Compound; Symmetry; Theory; Result
NbRe; Cmmm; mBEEF; volume per atom 16 A^3/atom
europium trifluoride (EuF₃); P6₃/m; DFT-r2SCAN; "density of states within about 0.2 eV of the Fermi energy 1.700 states/eV per atom; spin polarization ratio near the Fermi energy 100 %; maximum atom-resolved spin moment 5.818 μB"
SnTaPt₂Se₈; P2/m; r²SCAN+rVV10; bulk modulus B 37 GPa
V₂GaB; P6₃/mmc; DFT-r2SCAN; "mass per unit volume 6.137 g/cm^3; mean nearest-neighbor separation 2.225 Å; unit cell dimension a 2.967 Å; lattice constant c 12.95 Å; mean bond length between the B site and its 6 nearest neighbours 2.070 Å"